Computed values

Calculations on decomposition of adsorbed CH$_2$C(O)CHC(C)O to adsorbed CH$_2$C(O)CHCO and adsorbed atomic carbon on the Ru(10-11) surface with rev-vdW-DF2 yield a transition-state C–C bond length for the bond being broken of 1.94 Å, an abs(ν$_{imag}$) at the TS, rigid slab of 455 cm⁻¹, a net adsorbate charge at the transition state from Bader analysis of -1.37 e and a ZPE correction to the forward barrier of -0.08 eV.
With r2SCAN-D4/SMD//B3LYP-D4, we obtain for the aqueous cleavage of the Ge-Ge bond of GeH(GeH3)(OH)-GeH3 (a cluster model of germanium) by F⁻ (3 further explicit waters, etchant at 1 mol/L, direct path with no adduct) (remark: this method missed its lab check; ωB97M-V's barriers for Ge and SiGe are far above those from measured etch rates) a Gibbs energy of activation at 25 °C taken as the largest increase from the reactants or any preceding minimum of 112.9 kJ/mol and a common logarithm of the transition-state theory (TST) rate per bond per second in 1 molar etchant at 25 °C of -7.0.